According to HSE06 on r²SCAN geometries, a Ga atom (bonded to 4 O at 1.84 to 1.90 Å) in amorphous In-Ga-Zn oxide (In:Ga:Zn = 2:3:1) (defect-free, quenched sample 7) (remark: such values missed their lab check; a learned potential made the glass) has a C_Q (e²qQ/h) of ⁷¹Ga of -17.8 MHz. According to TASK on r²SCAN geometries, SiGe:Be (F-43m, N_Be = 3.7×10²⁰ cm⁻³, 1.56% of Ge sites) (ordered alloy, periodic array of neutral dopants, at the undoped r2SCAN lattice, no spin-orbit coupling) (remark: the same calculation in HSE06 missed its lab check) has a calculated band gap change of the undoped host at the same hole concentration in a jellium background of 0.018 eV, an optical effective mass of the undoped host with the same number of holes in a jellium background of 0.294 mₑ and an unscreened Drude plasma frequency of the pure host with equivalent jellium-compensated hole doping of 1.85 eV.